Compound  System  Method  Remark  Result  measured
I41md TaAs(001) on P41212 SiO2(001)  -  r²SCAN+rVV10 with HSE06 band edges  this method failed a lab check: a barrier's change between two metals on one substrate  n-type barrier height 2.94 eV; p-type barrier height 4.61 eV  -
Co3Ru on amorphous SiO2  -  r2SCAN  a learned potential made the glass  effective work function 4.251 eV; work function of the separated electrode 4.451 eV; work of separation W_sep without relaxation 0.833 J/m2  -
Cmcm SrSn(010) on P63/mmc Ru(10-10)  -  r²SCAN+rVV10  -  W_sep 2.15 J/m2; d_min (film–substrate) 2.75 angstrom; contact potential difference V_CPD -2.75 eV  -
monoclinic HfO2 (10-1)/SiO2 (100) [P41212]  -  r²SCAN+rVV10  -  d_min (film–substrate) 1.63 angstrom; interfacial dipole -5.48 eV  -
P63/m Si3N4(10-10) on P-6m2 WC(10-11)  -  r²SCAN+rVV10  this method missed its lab check  clamped-ion relative permittivity of the film in the thickness direction 4.01  -
interface between Be (0001) and TiN (001) (rock salt structure)  -  r²SCAN+rVV10  -  equilibrium interfacial distance d0 2.13 angstrom  -
Al substituting for Si at the Si(001)/SiO2 interface (dimer-containing model)  1.69×10¹⁴ atoms/cm²  r2SCAN  includes band bending; an idealized interface; this method failed its lab check  upward shift of the SiO2 band edges relative to silicon caused by the dopant 0.77 eV  -
tetragonal ZnGeAs2 (110)/tetragonal InGaP2 (100) [zincblende (110)] stack  -  r²SCAN+rVV10 with HSE06 band edges  not checked against measurements  valence band offset ΔEv (positive if lower in InGaP2) 0.48 eV; conduction band offset ΔEc (positive if lower in InGaP2) -0.28 eV  -
PdTe2/ML MoSSe (Se side down) contact  -  r²SCAN+rVV10 with HSE06 band edges  this method failed a lab check: a barrier's change between two contacts, against spectra  n-type barrier height 1.077 eV; p-type barrier height 0.87 eV  -
PtGa2/InGaAs2 (110) interface  -  r²SCAN with HSE06 band edges  this method failed a lab check: a barrier's change between two contacts on one III–V crystal; this method failed a lab check: a barrier's change between two nitrides or other such compounds on Si or Ge  n-type barrier height 0.00 eV; p-type barrier height 0.52 eV  -
rhombohedral MoS2 (0001)/rhombohedral RbPrSe2 (0001) stack  -  r²SCAN+rVV10 with HSE06 band edges  4f levels left out  valence band offset ΔEv (positive if lower in RbPrSe2) -0.65 eV; conduction band offset ΔEc (positive if lower in RbPrSe2) -1.76 eV  -
crystalline Ta3Pt on top of a-HfSiO4, with 2 interfacial O atoms per nm²  -  r²SCAN with HSE06 band edges  a learned potential made the glass; doubtful  p-type barrier height 4.386 eV  -
ZrNi2Ga on O-terminated diamond(111)  -  r2SCAN  -  interface energy per unit area -5.26 J/m2  -
P21/m Pt6Si5(001) on P63/mmc SrAgP(10-10)  -  r²SCAN+rVV10 with HSE06 band edges  this method failed a lab check: a barrier's change between two metals on one substrate  n-type barrier height 1.02 eV; p-type barrier height -0.08 eV  -
YPt2 on GaN(0001)  -  r2SCAN  -  interface energy per unit area 0.98 J/m2  -
Ti3Ir/GaN (10-10) interface  -  r²SCAN with HSE06 band edges  this method failed its lab check  n-type barrier height 0.59 eV; p-type barrier height 2.56 eV  -
cubic Ge (110)/tetragonal CuGaSe2 (110) stack  -  r²SCAN+rVV10  -  valence band offset ΔEv (positive if lower in CuGaSe2) 0.52 eV  the interface of Ge with CuGaSe2: valence band offset 0.62 eV (in size, amorphous Ge on fractured CuGaSe2, staggered gaps, photoemission)
cubic Ge (111)/orthorhombic Sr2Si (100) stack  -  r²SCAN+rVV10 with HSE06 band edges  -  valence band offset ΔEv (positive if lower in Sr2Si) 0.61 eV; conduction band offset ΔEc (positive if lower in Sr2Si) 0.48 eV  -
largely disordered TiTl on top of a-HfO2, with 4.5 interfacial O atoms per nm²  -  r2SCAN  a learned potential made the glass  work function of the separated electrode 4.164 eV  -
β-BaB2O4 (11-20)/rhombohedral Sb2Te3 (0001)  -  r²SCAN+rVV10  -  W_sep 0.34 J/m2; d_min (film–substrate) 2.60 angstrom; interfacial dipole -0.73 eV  -
ε-GaSe (0001)/hexagonal Si3N4 (0001) stack  -  r²SCAN+rVV10 with HSE06 band edges  -  valence band offset ΔEv (positive if lower in Si3N4) -0.06 eV; conduction band offset ΔEc (positive if lower in Si3N4) -4.07 eV  -
orthorhombic Ta3N5 (001)/rhombohedral Sb2Te3 (0001)  -  r²SCAN+rVV10  -  W_sep 0.59 J/m2; d_min (film–substrate) 2.96 angstrom; interfacial dipole 0.42 eV  -
Fm-3m TiC(100) on Fm-3m Ac(100)  -  r²SCAN+rVV10  -  W_sep 1.87 J/m2; d_min (film–substrate) 2.70 angstrom; contact potential difference V_CPD 2.02 eV  -
cubic InSb (110)/tetragonal CdZnTe2 (100) [zincblende (110)], fit 3  -  r²SCAN+rVV10  -  W_sep 0.41 J/m2; closest approach of atoms across the junction 2.55 angstrom; interfacial dipole -0.16 eV  -